First-principles data

We ran r2SCAN on Ba2Ni4InSn [P-3m1, #164] and found that its 5p orbital population per In atom (occupied states) is 2.8, its occupied In 5p band centre relative to EF is -2.51 eV, its 5s orbital population per Sn atom (occupied states) is 1.5, its occupied Sn 5s band centre relative to EF is -8.09 eV, its 5p orbital population per Sn atom (occupied states) is 3.5 and its occupied Sn 5p band centre relative to EF is -2.98 eV. When TlCaF5 [C2/c] is calculated with r2SCAN, the 6s orbital population per Tl atom (occupied states) is 0.6, the occupied Tl 6s band centre relative to the VBM is -4.15 eV, the 6p orbital population per Tl atom (occupied states) is 0.5, the occupied Tl 6p band centre relative to the VBM is -2.04 eV, the 2p orbital population per F atom (occupied states) is 5.7 and the occupied F 2p band centre relative to the VBM is -1.08 eV. When Pd6AlSb2 [P-62m] is calculated with r2SCAN, the 5p orbital population per Sb atom (occupied states) is 3.3 and the occupied Sb 5p band centre relative to EF is -4.48 eV. We ran r2SCAN on Gd3Ni7B2 [P63/mmc] and found that its 2p orbital population per B atom (occupied states) is 2.7 and its occupied B 2p band centre relative to EF is -4.41 eV. When In6SnTe10 [C2, #5] is calculated with r2SCAN+rVV10, the 5s orbital population per In atom (occupied states) is 1.1, the occupied In 5s band centre relative to the VBM is -6.02 eV, the 5p orbital population per In atom (occupied states) is 1.7, the 5s orbital population per Sn atom (occupied states) is 1.9, the occupied Sn 5s band centre relative to the VBM is -5.72 eV and the 5p orbital population per Sn atom (occupied states) is 1.8. We ran r2SCAN on SrCd2P2 [P-3m1] and found that its 4d orbital population per Cd atom (occupied states) is 10, its occupied Cd 4d band centre relative to the VBM is -8.75 eV, its 3p orbital population per P atom (occupied states) is 4.8 and its occupied P 3p band centre relative to the VBM is -2.24 eV. We ran r2SCAN on SrRuO3 [R-3c, #167] and found that its 4d orbital population per Ru atom (occupied states) is 5.9, its occupied Ru 4d band centre relative to EF is -4.17 eV, its 2p orbital population per O atom (occupied states) is 5.0 and its occupied O 2p band centre relative to EF is -4.47 eV. When BaSr2AlO4F [I4/mcm] is calculated with r2SCAN, the 5p orbital population per Ba atom (occupied states) is 5.9, the occupied Ba 5p band centre relative to the VBM is -10.86 eV, the 3p orbital population per Al atom (occupied states) is 0.7, the occupied Al 3p band centre relative to the VBM is -2.52 eV, the 2p orbital population per O atom (occupied states) is 5.3 and the occupied O 2p band centre relative to the VBM is -1.55 eV. When FeCoAl2 [P4/mmm] is calculated with r2SCAN, the 3d orbital population per Fe atom (occupied states) is 6.9, the occupied Fe 3d band centre relative to EF is -2.22 eV, the 3d orbital population per Co atom (occupied states) is 8.1, the occupied Co 3d band centre relative to EF is -2.02 eV, the 3p orbital population per Al atom (occupied states) is 2.4 and the occupied Al 3p band centre relative to EF is -4.23 eV. We ran r2SCAN on Ti4GaC2Bi [P-6m2, #187] and found that its 3d orbital population per Ti atom (occupied states) is 2.8, its occupied Ti 3d band centre relative to EF is -2.52 eV, its 4s orbital population per Ga atom (occupied states) is 1.3, its occupied Ga 4s band centre relative to EF is -5.88 eV, its 4p orbital population per Ga atom (occupied states) is 2.3 and its occupied Ga 4p band centre relative to EF is -2.36 eV. We ran r2SCAN on La2O3-type U2N3 and found that its 6d orbital population per U atom (occupied states) is 1.7, its occupied U 6d band centre relative to EF is -4.16 eV, its 5f orbital population per U atom (occupied states) is 2.7, its occupied U 5f band centre relative to EF is -1.57 eV, its 2p orbital population per N atom (occupied states) is 3.7 and its occupied N 2p band centre relative to EF is -3.61 eV. We ran r2SCAN+U on CoTa3(PO4)6 [P1, #1] and found that its 2p orbital population per O atom (occupied states) is 5.0 and its occupied O 2p band centre relative to the VBM is -3.00 eV. We ran r2SCAN on TaAuZn2 [P4mm, #99] and found that its 5d orbital population per Ta atom (occupied states) is 4.4, its occupied Ta 5d band centre relative to EF is -2.30 eV, its 5d orbital population per Au atom (occupied states) is 9.6, its occupied Au 5d band centre relative to EF is -5.33 eV, its 3d orbital population per Zn atom (occupied states) is 10 and its occupied Zn 3d band centre relative to EF is -7.86 eV. When TmV6Sn6 [P6/mmm, #191] is calculated with r2SCAN, the 5p orbital population per Sn atom (occupied states) is 2.9 and the occupied Sn 5p band centre relative to EF is -3.03 eV. We ran r2SCAN on La3Ru4Si12 [Cmce, #64] and found that its 5d orbital population per La atom (occupied states) is 2.3, its occupied La 5d band centre relative to EF is -3.66 eV, its 4f orbital population per La atom (occupied states) is 0.2, its occupied La 4f band centre relative to EF is -2.37 eV, its 4d orbital population per Ru atom (occupied states) is 7.5 and its occupied Ru 4d band centre relative to EF is -2.93 eV. When CaAu3Zn2 [Cmcm, #63] is calculated with r2SCAN, the 5d orbital population per Au atom (occupied states) is 9.8, the occupied Au 5d band centre relative to EF is -4.82 eV, the 3d orbital population per Zn atom (occupied states) is 10 and the occupied Zn 3d band centre relative to EF is -7.63 eV. When CaCu2S2 [P-3m1] is calculated with r2SCAN, the 3d orbital population per Cu atom (occupied states) is 9.8, the occupied Cu 3d band centre relative to the VBM is -2.13 eV, the 3p orbital population per S atom (occupied states) is 5.2 and the occupied S 3p band centre relative to the VBM is -4.25 eV. We ran r2SCAN on Y2AgIn2 [P4/mbm, #127] and found that its 4d orbital population per Y atom (occupied states) is 2.0, its occupied Y 4d band centre relative to EF is -1.53 eV, its 4d orbital population per Ag atom (occupied states) is 9.7, its occupied Ag 4d band centre relative to EF is -4.79 eV, its 5s orbital population per In atom (occupied states) is 1.2 and its occupied In 5s band centre relative to EF is -5.76 eV. When Sr2LaFe3O9 [P-3m1, #164] is calculated with r2SCAN+U, the 5d orbital population per La atom (occupied states) is 1.1, the occupied La 5d band centre relative to the VBM is -2.92 eV, the 4f orbital population per La atom (occupied states) is 0.2, the occupied La 4f band centre relative to the VBM is -1.98 eV, the 3d orbital population per Fe atom (occupied states) is 5.6 and the occupied Fe 3d band centre relative to the VBM is -5.66 eV. When La6RhBr10 [P-1] is calculated with r2SCAN+rVV10, the 5d orbital population per La atom (occupied states) is 1.8, the occupied La 5d band centre relative to the VBM is -3.25 eV, the 4f orbital population per La atom (occupied states) is 0.2, the occupied La 4f band centre relative to the VBM is -3.16 eV, the 4d orbital population per Rh atom (occupied states) is 8.0 and the occupied Rh 4d band centre relative to the VBM is -3.09 eV. We ran r2SCAN on Mo5Cr [Cmmm, #65] and found that its 4d orbital population per Mo atom (occupied states) is 5.2, its occupied Mo 4d band centre relative to EF is -2.93 eV, its 3d orbital population per Cr atom (occupied states) is 5.0 and its occupied Cr 3d band centre relative to EF is -2.25 eV. We ran r2SCAN on HfTi4Sn [P6/mmm, #191] and found that its 5d orbital population per Hf atom (occupied states) is 3.2, its occupied Hf 5d band centre relative to EF is -1.58 eV, its 3d orbital population per Ti atom (occupied states) is 3.0, its occupied Ti 3d band centre relative to EF is -1.13 eV, its 5s orbital population per Sn atom (occupied states) is 1.3 and its occupied Sn 5s band centre relative to EF is -8.20 eV. We ran r2SCAN+rVV10 on Rb3Tl3As2 [Cmcm, #63] and found that its 4p orbital population per Rb atom (occupied states) is 6.0, its occupied Rb 4p band centre relative to EF is -12.36 eV, its 6s orbital population per Tl atom (occupied states) is 1.7, its occupied Tl 6s band centre relative to EF is -5.92 eV, its 6p orbital population per Tl atom (occupied states) is 1.7 and its 4s orbital population per As atom (occupied states) is 1.6. We ran r2SCAN+rVV10 on RbCeCuSe3 [Cmcm, #63] and found that its 4p orbital population per Rb atom (occupied states) is 6.0, its occupied Rb 4p band centre relative to the VBM is -10.55 eV, its 5d orbital population per Ce atom (occupied states) is 2.2, its 4f orbital population per Ce atom (occupied states) is 1.1, its occupied Ce 4f band centre relative to the VBM is -0.74 eV and its 3d orbital population per Cu atom (occupied states) is 9.7.